First-principles data

* Y₂PdAl (Amm2): r2SCAN meta-GGA D(E) averaged from about 0.4 eV below to about 0.4 eV above EF 0.858 states/eV per atom
* TaNbCo4 (Pmma), 2 + 2 superlattice: GGA-PBEsol D(E) averaged from about 0.4 eV below to about 0.4 eV above EF 1.465 states/eV per atom
* Mg₂CrMoN₄ (P6̄m2), 1 + 1 superlattice: DFT-LDA D(E) averaged from about 0.4 eV below to about 0.4 eV above EF 0.095 states/eV per atom
* WIr₂ (C2/m): r2SCAN meta-GGA D(E) averaged from about 0.4 eV below to about 0.4 eV above EF 0.787 states/eV per atom
* La₂MgPb (Fm3̄m): OFR2 (remark: doubtful: the average over energy may be far from the value at the Fermi level itself, and can even change the other way) D(E) averaged from about 0.4 eV below to about 0.4 eV above EF 0.895 states/eV per atom
* RhAl₄ (I4/m): r2SCAN meta-GGA (remark: doubtful: the average over energy may be far from the value at the Fermi level itself, and can even change the other way) D(E) averaged from about 0.4 eV below to about 0.4 eV above EF 0.356 states/eV per atom
* ScTiAu2 (Pmm2), 1 + 1 superlattice: WC D(E) averaged from about 0.4 eV below to about 0.4 eV above EF 1.030 states/eV per atom, spin polarisation near the Fermi level 16.57 %, largest local magnetic moment (spin contribution) 0.462 μB
* Mn2Mo2Fe (P4/n), 2 + 2 superlattice: GGA-PBEsol D(E) averaged from about 0.4 eV below to about 0.4 eV above EF 1.147 states/eV per atom, spin polarisation near the Fermi level 36.18 %, largest local magnetic moment (spin contribution) 1.909 μB